V4ZnCuC2 (P-6m2) was studied in r2SCAN meta-GGA, where its density equals 6.403 g/cm³, its mean distance to the nearest neighbour equals 2.169 Å, its lattice constant a equals 2.876 Å, its lattice constant c equals 12.91 Å and its mean distance from the Zn site to its 12 nearest neighbours equals 2.803 Å.